Simulation summary

* PdSi3P2 in P1: DFT (r2SCAN) maximum longitudinal piezoelectric stress coefficient 0.68 C m⁻², longitudinal piezoelectric d constant maximised over direction 3.7 pC/N, maximum shear piezoelectric response d_shear 5.5 pC/N, absolute hydrostatic piezoelectric constant d_h 1.1 pC/N, largest longitudinal open-circuit electric field per unit uniaxial stress 18.2 mV m/N, maximum k_t² 1.0 %
* HfSc2MgS6 in R3, No. 146: DFT (r2SCAN) maximum longitudinal piezoelectric stress coefficient 0.33 C m⁻², longitudinal piezoelectric d constant maximised over direction 2.9 pC/N, maximum shear piezoelectric response d_shear 5.0 pC/N, absolute hydrostatic piezoelectric constant d_h 2.8 pC/N, largest longitudinal open-circuit electric field per unit uniaxial stress 15.8 mV m/N, maximum k_t² 0.4 %
* CuGd3SiS7 in P63, No. 173: r2SCAN and HSE06 maximum longitudinal piezoelectric stress coefficient 1.22 C m⁻², longitudinal piezoelectric d constant maximised over direction 21.5 pC/N, maximum shear piezoelectric response d_shear 24.9 pC/N, absolute hydrostatic piezoelectric constant d_h 3.3 pC/N, largest longitudinal open-circuit electric field per unit uniaxial stress 117 mV m/N, maximum k_t² 8.9 %
* BPS4 in I222, No. 23: r2SCAN+rVV10 and r2SCAN maximum longitudinal piezoelectric stress coefficient 0.00 C m⁻², absolute hydrostatic piezoelectric constant d_h 0.0 pC/N, maximum k_t² 0.0 %, peak electromechanical coupling k² of the shear thickness mode 0.3 %, max. e31,f (clamped film) 0.07 C m⁻², highest piezoelectric harvester figure of merit 0.1 GPa
* Pb3TiO5 in P21: DFT (r2SCAN) maximum longitudinal piezoelectric stress coefficient 0.31 C m⁻², longitudinal piezoelectric d constant maximised over direction 6.9 pC/N, maximum shear piezoelectric response d_shear 15.3 pC/N, absolute hydrostatic piezoelectric constant d_h 4.3 pC/N, largest longitudinal open-circuit electric field per unit uniaxial stress 46.2 mV m/N, maximum k_t² 1.2 %
* W2AlNiO8 in P1, No. 1: r2SCAN+U and HSE06 maximum longitudinal piezoelectric stress coefficient 1.09 C m⁻², longitudinal piezoelectric d constant maximised over direction 5.1 pC/N, maximum shear piezoelectric response d_shear 9.9 pC/N, absolute hydrostatic piezoelectric constant d_h 2.1 pC/N, largest longitudinal open-circuit electric field per unit uniaxial stress 39.8 mV m/N, maximum k_t² 3.1 %
* Fe2LuO4 in Pm, No. 6: r2SCAN+U and HSE06 maximum longitudinal piezoelectric stress coefficient 3.39 C m⁻², longitudinal piezoelectric d constant maximised over direction 24.5 pC/N, maximum shear piezoelectric response d_shear 36.6 pC/N, absolute hydrostatic piezoelectric constant d_h 12.2 pC/N, largest longitudinal open-circuit electric field per unit uniaxial stress 51.6 mV m/N, maximum k_t² 13.5 %
* In2GeS in I-42d, No. 122: r2SCAN+rVV10 and r2SCAN maximum longitudinal piezoelectric stress coefficient 0.17 C m⁻², longitudinal piezoelectric d constant maximised over direction 2.7 pC/N, maximum shear piezoelectric response d_shear 5.6 pC/N, absolute hydrostatic piezoelectric constant d_h 0.0 pC/N, largest longitudinal open-circuit electric field per unit uniaxial stress 18.0 mV m/N, maximum k_t² 0.2 %
* N2O3 in P212121, No. 19: r2SCAN+rVV10 and r2SCAN maximum longitudinal piezoelectric stress coefficient 0.05 C m⁻², absolute hydrostatic piezoelectric constant d_h 0.0 pC/N, maximum k_t² 0.3 %, max. e31,f (clamped film) 0.20 C m⁻², highest piezoelectric harvester figure of merit 0.8 GPa
* Ag2SrBaTe2F2 in P4mm, No. 99: DFT (r2SCAN) maximum longitudinal piezoelectric stress coefficient 0.10 C m⁻², longitudinal piezoelectric d constant maximised over direction 4.5 pC/N, maximum shear piezoelectric response d_shear 6.3 pC/N, absolute hydrostatic piezoelectric constant d_h 0.3 pC/N, largest longitudinal open-circuit electric field per unit uniaxial stress 36.2 mV m/N, maximum k_t² 0.1 %
* SrCa2WN4 in Pmn21: DFT (r2SCAN) maximum longitudinal piezoelectric stress coefficient 1.32 C m⁻², longitudinal piezoelectric d constant maximised over direction 47.2 pC/N, maximum shear piezoelectric response d_shear 57.5 pC/N, absolute hydrostatic piezoelectric constant d_h 14.0 pC/N, largest longitudinal open-circuit electric field per unit uniaxial stress 259 mV m/N, maximum k_t² 17.1 %
* Zn3Ti2O7 in Cmc21: DFT (r2SCAN) maximum longitudinal piezoelectric stress coefficient 6.19 C m⁻², longitudinal piezoelectric d constant maximised over direction 35.5 pC/N, maximum shear piezoelectric response d_shear 65.5 pC/N, absolute hydrostatic piezoelectric constant d_h 20.7 pC/N, largest longitudinal open-circuit electric field per unit uniaxial stress 42.1 mV m/N, maximum k_t² 20.0 %
* Zn2SiTe4 in I-42m: r2SCAN+rVV10 and r2SCAN maximum longitudinal piezoelectric stress coefficient 0.07 C m⁻², longitudinal piezoelectric d constant maximised over direction 1.3 pC/N, maximum shear piezoelectric response d_shear 3.4 pC/N, absolute hydrostatic piezoelectric constant d_h 0.0 pC/N, largest longitudinal open-circuit electric field per unit uniaxial stress 13.8 mV m/N, maximum k_t² 0.1 %
* CoI2O6 in P21, No. 4: r2SCAN and HSE06 maximum longitudinal piezoelectric stress coefficient 1.30 C m⁻², longitudinal piezoelectric d constant maximised over direction 46.4 pC/N, maximum shear piezoelectric response d_shear 37.4 pC/N, absolute hydrostatic piezoelectric constant d_h 39.2 pC/N, largest longitudinal open-circuit electric field per unit uniaxial stress 465 mV m/N, maximum k_t² 43.1 %
* Ru3PtY2Ba6O18 in P3m1, No. 156: r2SCAN and HSE06 maximum longitudinal piezoelectric stress coefficient 0.58 C m⁻², longitudinal piezoelectric d constant maximised over direction 2.4 pC/N, absolute hydrostatic piezoelectric constant d_h 3.0 pC/N, largest longitudinal open-circuit electric field per unit uniaxial stress 8.5 mV m/N, maximum k_t² 0.5 %, peak electromechanical coupling k² of the shear thickness mode 0.1 %
* BaK4Si3O9 in Ama2, No. 40: DFT (r2SCAN) maximum longitudinal piezoelectric stress coefficient 0.27 C m⁻², longitudinal piezoelectric d constant maximised over direction 3.8 pC/N, maximum shear piezoelectric response d_shear 6.7 pC/N, absolute hydrostatic piezoelectric constant d_h 0.7 pC/N, largest longitudinal open-circuit electric field per unit uniaxial stress 56.1 mV m/N, maximum k_t² 1.1 %